Simulation summary

## β-Si₃N₄(0001) surface with 6.0 NH₂ and 6.0 NH groups per nm², surface N atom (bonded to 2 Si, and to Hf of the adsorbate; 1.5 Å below the adsorbate-free surface's top heavy atom) beside the adsorbed product of the step Hf-N-H* + AlCl3 → Hf-N-AlCl2* + HCl (earlier: HfCl4 binds at N-H and loses Cl as HCl, then NH3 replaces the grafted group's Cl with NH2, releasing HCl (three times)), at a coverage of 0.67/nm²
PBEsol ΔSCF on r2SCAN+rVV10 geometries results
remark: its lab check passed, but had no case like this; the product may have lower forms
N 1s binding energy (referenced to the vacuum level of the adsorbate-free surface, calibrated to one measured line): 399.67 eV
ΔBE(N 1s) vs. the substrate peak: -0.88 eV

## amorphous SiO2 with 4.1 OH per nm², N atom (in C4H12NSi; bonded to 2 C and Si; accepting an H bond from O) of the adsorbed product of the step O-H* + SiMe2(NMe2)2 → O-SiMe2(NMe2)* + HNMe2, coverage 0.69 per nm²
PBEsol ΔSCF on r2SCAN+rVV10 geometries results
remark: its lab check passed, but had no case like this; one small patch, and a learned potential made the glass; the surface is metastable, as it has a lower form; the product may have lower forms
N 1s binding energy (referenced to the vacuum level of the adsorbate-free surface, calibrated to one measured line): 404.75 eV

## hydroxylated (1̄11) surface of monoclinic HfO₂ with 2.3 terminal and 2.3 bridging OH groups per nm², N atom (in C4H13HfN2; bonded to 2 C and Hf) of the adsorbed product of the step O-Hf(NMe2)3* → O-HfH(NMe2)2* + MeN=CH2 (earlier: Hf(NMe2)4 binds at O-H and loses NMe2 as HNMe2), at a coverage of 0.76/nm²
HSE06 ΔSCF on r2SCAN+rVV10 geometries results
remark: its lab check passed, but had no case like this; the product may have lower forms
N 1s binding energy (referenced to the vacuum level of the adsorbate-free surface, calibrated to one measured line): 402.74 eV